Computed values

* rock-salt cadmium telluride, +1.5% equibiaxial strain in (110), other strain components zero: MACE-MPA-0 (machine-learned potential) energy relative to the unstrained cell 3.879 meV/atom, mean in-plane stress, positive in tension 1.375 GPa
* Mo2O2ICl7 [P1], (100) biaxial strain, ε = +0.75%: rev-vdW-DF2 energy relative to the unstrained cell 0.174 meV/atom, mean in-plane stress, positive in tension 0.325 GPa